Relaxed structures from a DFT study of a regular O atom (as a self-trapping site) near the interface of amorphous HfO2 on amorphous InGaZn4O7

They can include metastable forms and reference structures, such as a clean host or a free molecule. Learned potentials proposed many of the starting structures, and made any amorphous part.

A periodic cell (Ga22Hf80In22O314Zn88, charge +1, net moment 1 μB), relaxed in HSE06:
526
Lattice="11 11 0 -11 11 0 0 0 26.5684" pbc="T T T"
O -6.61 8.617 0.104
O 4.394 8.655 0.198
O -0.028 7.108 0.542
O -0.046 18.112 0.543
O 2.954 17.477 0.639
O 2.956 6.52 0.689
In 1.455 2.507 0.878
O -4.22 8.965 0.896
O 6.797 8.963 0.898
O -1.27 9.487 0.869
In 1.488 13.509 0.857
O -1.274 20.491 0.862
Zn -3.652 7.099 1.1
Zn 0.176 10.779 1.067
Zn -3.638 18.097 1.127
Zn 0.177 21.774 1.057
O -4.827 5.546 1.31
O -4.824 16.55 1.321
Zn -8.132 8.376 1.41
Zn -5.081 12.778 1.422
Zn 5.91 12.806 1.438
O 1.315 4.479 1.468
Zn 2.862 8.378 1.523
O -9.131 9.965 1.521
O 1.87 9.975 1.541
O -5.854 10.976 1.482
O 5.181 10.99 1.516
O 1.3 15.472 1.469
In -2.999 10.497 1.558
In 7.999 10.505 1.572
O -0.132 1.573 2.025
Zn 4.436 6.036 1.994
O -0.118 12.584 2.019
Zn 4.422 17.023 1.956
Zn -0.814 7.902 2.179
Zn -7.676 11.069 2.187
Zn 3.34 11.079 2.18
Zn -0.81 18.916 2.188
O -3.164 12.42 2.276
O 7.827 12.428 2.286
Zn 5.553 9.144 2.489
Zn -5.455 9.166 2.478
O -8.375 12.867 2.492
O 2.642 12.88 2.48
O -5.597 14.22 2.576
O 5.404 14.246 2.592
O -2.098 4.116 2.695
Zn -4.076 4.381 2.706
O -2.102 15.114 2.689
Zn -4.081 15.359 2.708
Ga -1.693 2.356 2.774
O -2.558 7.233 2.776
O -6.752 7.819 2.844
Ga -1.686 13.355 2.763
O -2.551 18.239 2.786
O 4.258 7.809 2.911
Zn 1.489 5.179 3.213
Zn 1.486 16.175 3.219
O 3.47 5.421 3.626
O -3.943 9.955 3.558
O 7.064 9.95 3.565
O 3.465 16.441 3.616
Zn 0.992 1.852 3.738
O 0.124 6.508 3.66
Zn 0.999 12.852 3.726
In -7.252 14.215 3.737
In 3.749 14.224 3.748
O 0.125 17.505 3.661
O -0.735 9.169 3.917
O -0.721 20.168 3.919
O -6.998 10.573 4.022
O 3.997 10.586 4.024
In -1.946 5.699 4.13
In -1.951 16.695 4.129
O 1.738 3.539 4.438
Zn -2.78 8.658 4.402
Zn 8.23 8.667 4.426
Zn -5.202 11.222 4.404
Zn 5.797 11.22 4.398
O 1.742 14.537 4.441
O -1.027 1.876 4.506
O -1.028 12.878 4.499
O -3.9 4.883 4.628
Ga 3.63 7.043 4.63
O 2.197 8.35 4.592
O -3.906 15.879 4.625
Ga 3.666 18.088 4.556
O 2.208 19.347 4.604
Zn -0.854 10.94 4.727
Zn 10.155 10.937 4.733
Ga 0.407 7.954 4.776
Ga 0.418 18.945 4.78
O -5.973 13.079 5.039
O 5.031 13.082 5.04
O -9.711 11.305 5.107
O 1.285 11.307 5.101
Ga -8.251 10.033 5.184
Ga 2.744 10.031 5.176
Zn -4.627 14.369 5.505
Zn 6.378 14.371 5.503
O -2.709 7.193 5.665
O -5.934 7.403 5.691
O 5.058 7.387 5.73
O -2.713 18.189 5.669
Zn 1.059 4.687 5.918
O -0.944 4.962 5.863
Zn 1.047 15.678 5.931
O -0.954 15.956 5.863
Zn -1.421 3.064 6.105
Zn -4.468 6.15 6.089
O -2.086 10.433 6.125
O 8.91 10.423 6.119
Zn -1.426 14.058 6.1
Zn -4.465 17.146 6.094
O 2.394 6.092 6.275
O 2.351 17.07 6.328
O -4.974 10.86 6.388
O 6.024 10.857 6.387
O 0.09 7.933 6.578
O 0.079 18.934 6.576
Ga 1.2 1.348 6.663
Ga 1.198 12.345 6.658
O -3.221 13.429 6.745
O 7.782 13.428 6.742
Zn -5.632 8.993 6.763
Zn 5.37 8.991 6.767
Zn -6.316 12.316 6.775
Zn 4.683 12.316 6.772
O 0.475 2.992 6.928
O -7.68 9.522 6.893
O 3.304 9.508 6.889
Ga 7.697 11.518 6.949
O 0.467 13.984 6.932
O -5.632 15.513 6.9
O 5.366 15.521 6.898
Ga -3.303 11.519 6.954
In -1.532 6.572 7.324
In -1.532 17.568 7.326
Zn -0.807 9.567 7.366
O -8.135 12.138 7.417
O 2.865 12.133 7.411
Zn -0.808 20.566 7.368
Zn 3.72 5.307 7.501
Zn 3.708 16.296 7.5
Zn 1.998 7.661 7.56
Zn 1.977 18.63 7.578
O 0.132 0.288 7.722
O 0.141 11.283 7.726
O -3.364 5.538 7.991
O -3.365 16.538 7.996
O -4.652 8.351 8.367
O 6.352 8.354 8.374
In -4.411 14.67 8.433
In 6.584 14.673 8.432
Ga -8.326 10.458 8.477
Ga 2.67 10.462 8.476
O -5.747 13.031 8.508
O 5.252 13.032 8.506
Zn 0.648 3.892 8.726
O -0.32 5.574 8.734
O -1.601 8.394 8.749
Zn 0.65 14.892 8.728
O -0.322 16.574 8.74
O -3.292 11.269 8.76
O 7.71 11.269 8.756
O -1.599 19.392 8.752
O 1.477 20.079 8.844
O 2.616 4.153 8.905
O 3.502 6.898 8.862
O 1.479 9.084 8.853
O 2.615 15.147 8.918
O 3.506 17.895 8.874
Zn -7.67 13.359 9.213
Zn 3.332 13.357 9.217
Ga 0.259 0.919 9.454
Zn -6.362 8.36 9.477
Zn 4.639 8.361 9.479
Ga 0.259 11.924 9.455
In -4.257 6.469 9.613
O -6.799 10.255 9.608
O 4.2 10.257 9.603
Zn -5.252 11.542 9.622
Zn 5.749 11.54 9.615
In -4.255 17.468 9.619
O -0.299 2.589 9.816
In -3.29 9.351 9.801
In 7.713 9.35 9.802
O -8.942 11.769 9.838
O 2.059 11.777 9.838
O -0.301 13.592 9.82
O -5.643 15.908 10.035
O 5.362 15.906 10.04
In -0.061 8.943 10.286
In -0.057 19.938 10.287
O -0.87 10.874 10.393
O 10.132 10.867 10.391
Zn -2.741 12.364 10.438
Zn 8.258 12.363 10.432
O -3.629 14.133 10.409
O 7.371 14.132 10.405
In 3.309 5.514 10.456
Ga -0.724 5.93 10.463
In 3.314 16.511 10.463
Ga -0.726 16.926 10.47
O -2.57 6.127 10.879
O -4.933 7.993 10.865
O 6.063 7.99 10.869
O -2.571 17.124 10.887
O -6.922 13.094 11.045
O 4.081 13.095 11.049
O 0.514 7.134 11.074
O -4.089 10.986 11.096
O 6.91 10.986 11.091
O 0.515 18.131 11.08
Zn -5.429 14.358 11.363
Zn 5.573 14.357 11.369
O -2.068 8.871 11.485
In -7.666 10.986 11.537
In 3.332 10.989 11.535
O -2.069 19.868 11.489
Zn -2.576 4.279 11.633
Zn -2.578 15.276 11.646
O -0.579 4.563 11.712
O -0.58 15.562 11.721
Zn -0.234 2.635 11.772
Zn -0.235 13.634 11.776
O -9.397 9.813 11.941
O 1.599 9.82 11.939
O 2.301 4.61 12.077
O 3.703 6.923 12.064
O 2.303 15.612 12.086
O 3.709 17.919 12.074
Zn 2.049 7.968 12.165
Zn -1.581 10.623 12.238
Zn 9.422 10.621 12.236
Zn 2.053 18.961 12.173
O -1.92 12.606 12.296
O 9.081 12.604 12.287
Zn -8.251 13.679 12.398
Zn 2.749 13.681 12.402
Zn -2.704 7.394 12.545
Ga -5.835 7.955 12.568
Ga 5.16 7.954 12.571
O -6.289 9.741 12.592
O 4.707 9.743 12.588
Zn -2.707 18.393 12.551
Zn -4.631 10.788 12.943
Zn 6.365 10.789 12.936
O 1.022 1.841 12.971
O 1.021 12.846 12.977
Zn 0.551 5.459 13.073
Zn 0.554 16.457 13.079
O -5.858 15.017 13.167
O 5.142 15.02 13.175
O -4.463 7.04 13.425
O 6.531 7.033 13.429
O -7.28 11.943 13.458
O 3.719 11.947 13.459
O -2.824 4.109 13.558
Zn 3.481 5.112 13.62
O -2.823 15.107 13.571
Zn 3.48 16.118 13.632
Zn -9.955 10.867 13.691
Zn 1.041 10.872 13.69
O 1.38 7.133 13.774
O -4.462 12.62 13.785
O 6.535 12.621 13.778
Ga 8.26 13.28 13.847
O 1.387 18.129 13.784
O -1.459 6.669 13.887
O -0.806 9.983 13.88
Ga -2.736 13.276 13.862
O -1.462 17.669 13.895
O -0.804 20.98 13.879
Zn -4.512 5.097 13.975
Zn -4.518 16.087 13.986
Zn -0.266 8.132 14.334
O -3.841 9.598 14.292
O 7.154 9.597 14.285
Zn -0.26 19.129 14.328
O 2.951 3.205 14.404
O 2.952 14.208 14.409
O -0.077 4.274 14.638
Zn -6.932 10.266 14.611
Zn 4.063 10.268 14.606
O -0.076 15.277 14.646
O -6.497 8.211 14.737
O 4.501 8.211 14.728
Hf -6.197 13.238 14.676
Hf 4.802 13.241 14.677
O -8.823 9.735 14.906
O 2.172 9.735 14.898
Hf 1.128 2.695 14.976
Hf 1.13 13.7 14.984
O -1.711 12.535 15.191
O 9.283 12.534 15.175
Hf -1.727 5.269 15.35
O 3.094 5.765 15.431
Hf 2.56 7.72 15.416
Hf -2.266 10.336 15.377
Hf 8.726 10.341 15.366
Hf -1.729 16.265 15.357
Hf 2.569 18.723 15.43
Hf 6.492 7.849 15.521
Hf -4.499 7.855 15.526
O 3.094 16.764 15.451
O -3.741 5.904 15.614
O -10.044 11.865 15.597
O 0.963 11.87 15.6
O -3.74 16.902 15.62
O -6.236 11.698 16.023
O 4.762 11.698 16.018
O -5.896 14.779 16.028
O 5.094 14.773 16.046
O -2.537 8.356 16.117
O -2.547 19.36 16.113
O -2.817 3.777 16.235
O 0.632 7.95 16.159
O 0.628 18.964 16.162
O -2.813 14.773 16.25
O -0.761 10.004 16.621
O -3.473 11.466 16.558
O 7.527 11.465 16.555
O -0.775 21.016 16.622
O 1.816 3.311 16.803
O 1.817 14.319 16.814
Hf -9.713 10.278 16.861
Hf 1.295 10.285 16.861
O -5.62 6.566 17.023
O 5.372 6.569 17.016
O -5.138 9.102 17.011
O 5.852 9.105 17.004
Hf 3.371 4.627 17.103
O -1.192 6.034 17.137
Hf 3.38 15.626 17.12
O -1.194 17.037 17.147
O -8.114 8.76 17.206
O 2.885 8.769 17.191
Hf -2.281 13.072 17.23
Hf 8.721 13.08 17.207
Hf -4.416 4.719 17.371
Hf -4.42 15.714 17.374
Hf -0.937 19.052 17.446
Hf -0.915 8.045 17.465
Hf -5.161 11.067 17.666
Hf 5.834 11.064 17.66
O -0.763 3.514 18.043
O -9.091 11.699 18.079
O 1.933 11.702 18.077
O -0.765 14.509 18.073
Hf -6.53 7.923 18.191
Hf 4.453 7.929 18.172
O -0.883 1.04 18.309
O 2.956 6.211 18.3
O -0.86 12.034 18.298
O 7.223 13.838 18.315
O -3.764 13.863 18.343
O 2.977 17.214 18.325
Hf 0.887 2.309 18.509
Hf 0.899 13.302 18.512
O -6.139 15.242 18.482
O 4.877 15.257 18.506
O 0.31 9.408 18.643
O 0.288 20.396 18.642
O -3.327 5.802 18.753
O -3.34 16.807 18.762
O -2.258 8.661 18.929
O -2.267 19.653 18.927
O -6.267 9.869 18.973
O 4.719 9.874 18.973
O -3.514 11.284 19.016
O 7.468 11.252 19.016
O 2.29 3.778 19.205
Hf -1.457 5.093 19.181
O -5.927 12.472 19.211
O 5.083 12.481 19.221
O 2.314 14.788 19.219
Hf -1.471 16.081 19.196
O 0.297 6.875 19.337
O 0.332 17.868 19.372
Hf 9.344 10.595 19.549
Hf -1.65 10.605 19.57
O -5.368 7.415 19.841
O 5.626 7.426 19.821
Hf 1.838 5.658 20.067
Hf -6.837 14.21 20.073
Hf 4.174 14.225 20.092
Hf 1.861 16.671 20.076
O -2.356 3.597 20.348
Hf -3.341 7.67 20.299
Hf 7.649 7.662 20.29
Hf -3.812 12.972 20.321
Hf 7.185 12.958 20.29
Hf 1.054 8.756 20.355
O -2.372 14.631 20.408
Hf 1.047 19.73 20.35
O 0.597 1.991 20.527
O -8.621 10.275 20.533
O 0.618 12.985 20.518
O 2.755 7.575 20.592
O 2.388 10.302 20.563
Hf -6.662 10.952 20.555
Hf 4.341 10.975 20.552
O 2.758 18.556 20.626
O -0.06 4.68 20.722
O -0.069 15.658 20.736
O -2.023 12.124 20.848
O -2.019 6.38 20.938
O 8.948 12.074 20.859
O -1.993 17.408 20.903
O -0.144 21.314 21.048
O 3.546 4.991 21.101
O -0.135 10.319 21.059
O -5.127 14.403 21.099
O 5.892 14.378 21.115
O -7.71 12.641 21.17
O 3.313 12.661 21.181
O 3.563 15.976 21.21
O -2.652 9.507 21.296
O 8.303 9.475 21.31
O -4.86 11.501 21.426
O 6.148 11.496 21.441
Hf -1.04 2.695 21.575
Hf 4.664 7.436 21.618
Hf -0.987 13.728 21.574
Hf -6.308 7.374 21.675
Hf -9.452 11.664 21.795
Hf 1.566 11.698 21.833
O -6.298 9.428 21.897
O 4.697 9.45 21.912
O -0.038 7.949 22.059
O -0.058 19.004 22.084
O 6.668 7.89 22.178
O -4.29 7.981 22.16
O 1.457 5.909 22.34
O 1.38 16.946 22.31
Hf -0.741 5.868 22.442
Hf -0.777 16.882 22.438
O 5.429 5.774 22.644
O -5.206 5.874 22.64
Hf -4.415 10.03 22.714
Hf 6.586 10.012 22.716
O -3.2 13.496 22.673
O 7.897 13.552 22.671
Hf -1.135 9.847 22.847
Hf 9.844 9.86 22.833
O -0.163 1.151 22.939
O -0.169 12.152 22.945
Hf -4.429 15.071 22.946
O -9.304 9.748 22.999
O 1.636 9.721 22.997
O 1.665 14.273 22.974
Hf 6.528 15.046 22.962
O 1.867 3.429 23.054
Hf 3.328 4.989 23.137
Hf 2.914 15.674 23.148
O -0.57 3.898 23.178
O -0.792 14.969 23.206
O 3.531 7.231 23.341
O -2.88 16.529 23.309
O -2.656 5.454 23.45
O 3.552 18.247 23.354
Hf 1.509 7.71 23.467
Hf 1.52 18.718 23.465
O -2.723 10.869 23.569
O 8.26 10.891 23.552
O -6.368 14.467 23.644
O 4.594 14.488 23.621
O -8.709 12.121 23.746
O -2.155 8.252 23.788
O 2.353 12.006 23.775
O -2.222 19.302 23.826
Hf -3.872 7.058 24.086
O -5.27 11.581 24.233
O 5.733 11.607 24.242
Hf -3.901 18.091 24.161
Hf 0.537 2.458 24.511
O -0.016 6.706 24.487
O -4.928 8.871 24.495
O 5.996 8.883 24.507
Hf 0.528 13.444 24.506
O -0.069 17.722 24.462
Hf -3.266 12.493 24.647
O -0.196 9.632 24.724
Hf 7.751 12.508 24.656
O -0.204 20.635 24.686
Zn -1.845 4.144 24.869
O 2.535 5.669 24.914
Hf -6.95 12.904 24.877
Hf 4.061 12.889 24.858
O 7.162 14.563 24.95
Zn -1.86 15.094 24.941
O 2.432 16.686 24.858
Hf -9.163 10.449 24.957
Hf 1.844 10.44 24.98
O -3.792 14.607 24.96
O -1.457 2.115 25.099
O -1.467 13.071 25.105
O -5.405 6.118 25.244
O 5.565 6.127 25.258
O 2.187 8.431 25.259
O 2.146 19.432 25.268
Hf -7.095 7.156 25.457
Hf 3.901 7.223 25.531
O 2.39 13.904 25.595
Hf -1.146 19.1 25.645
O 2.396 2.866 25.651
O -0.002 4.1 25.742
Hf -1.143 8.08 25.65
O -7.346 11.016 25.685
O 3.664 11.029 25.748
O -0.019 15.096 25.738
O -2.8 6.978 25.904
O -2.793 17.958 25.915
O 0.795 0.859 26.031
Hf -5.437 10.175 26.043
O 0.821 11.871 26.047
Hf 5.561 10.204 26.079
O -3.717 11.375 26.309
O 7.301 11.379 26.309
Zn -5.078 15.411 26.27
Zn 5.908 15.403 26.256
Hf 1.116 5.629 26.396
O -5.849 13.601 26.357
O 5.108 13.602 26.378
Hf 1.087 16.631 26.411
